Crystal, Symmetry, Theory, ΔHf [eV atom⁻¹]
CsKLi4Se2S, P4/nmm, HSE06, -1.3
NbAu2AgTe4, No. 111, r2SCAN+rVV10, -0.2
SnY2Sb, No. 63, r2SCAN, -1.1
Ga2W10C9, No. 187, r2SCAN, -0.1
Sn2MgSb2, No. 36, r2SCAN+rVV10, 0.0
CdCo3N, No. 221, r2SCAN, 0.1
Ca3Si2B15, No. 65, r2SCAN, -0.4
GdHg16Be3PSe19, P1, HSEsol, -0.5